Computed values

tetragonal CuZn2GaTe4 (I-42m), (001) slab, slab: large
functional: the study of adsorption in HSE06+D4 (starting from r2SCAN's structures)
E_ads of CO (HSE06+D4): -0.26 eV

Sc2InN (P63/mmc), (0001) surface
functional: the study of adsorption in HSE06+D4 (starting from r2SCAN's structures)
E_ads of CO (HSE06+D4): -3.24 eV

InSbTe3 (R3m), (11-20) surface
functional: the study of adsorption in HSE06+D4 (starting from r2SCAN+rVV10's structures)
E_ads of CO (HSE06+D4): -0.23 eV

monoclinic BiTeSe (C2/m), (20-1) slab
functional: the study of adsorption in HSE06+D4 (starting from r2SCAN's structures)
E_ads of CO (HSE06+D4): -0.20 eV